Computed values

Formula & Symmetry & Case & Theory & Remark & Result \\
\hline
monoclinic HfO2 & P21/c & Br on O's site, on the O site with 3 Hf neighbours at a mean 2.08 Å, net spin 0 μB at charge +3 and 1 μB at charge +2 & HISS & it has rearranged away from the named sites; a lower electronic state was found; one charge is never the lowest (negative U); the host also self-traps holes; such barriers missed their lab check, and real ones can be far lower & E$_{b}$,p (classical, CC diagram, q = +2 before capture) 0.16 eV; activation barrier for capture of a hole at charge +2, Marcus model 0.15 eV \\
α-GaN & - & gallium–nitrogen divacancy (Vac$_{Ga}$–Vac$_{N}$), total spin moment of 1 μB in the -1 charge state and 0 μB in the -2 charge state & HISS & such barriers missed their lab check, and real ones can be far lower & classical electron-capture energy barrier from the crossing of the configuration-coordinate curves, initial charge -1 0.37 eV; ΔE$_{b}$ for e⁻ capture (Marcus), initial charge state -1 0.41 eV; activation barrier for capture of a hole at charge -2, Marcus model 0.83 eV \\
quartz (SiO$_{2}$) & #154 & S-vacancy pair (S$_{O}$–Vac$_{O}$), spin state with total moment 1 μB for defect charge +1 and 0 μB for defect charge 0, metastable form of the defect at charge 0 & r2SCAN meta-GGA & one charge is never the lowest (negative U); such barriers missed their lab check, and real ones can be far lower & classical electron-capture energy barrier from the crossing of the configuration-coordinate curves, initial charge +1 0.29 eV; ΔE$_{b}$ for e⁻ capture (Marcus), initial charge state +1 0.24 eV; activation barrier for capture of a hole at charge 0, Marcus model 1.25 eV \\
InGaZnO4 & P2/m & W on In's site next to interstitial H, with its cations ordered, on the In site with 6 O neighbours at a mean 2.19 Å, net spin 1 μB at charge +3 and 2 μB at charge +2 & r2SCAN meta-GGA & the pair isn't bound at some charges; from an extrapolated curve; such barriers missed their lab check, and real ones can be far lower & classical electron-capture energy barrier from the crossing of the configuration-coordinate curves, initial charge +3 0.08 eV; ΔE$_{b}$ for e⁻ capture (Marcus), initial charge state +3 0.09 eV; activation barrier for capture of a hole at charge +2, Marcus model 0.23 eV \\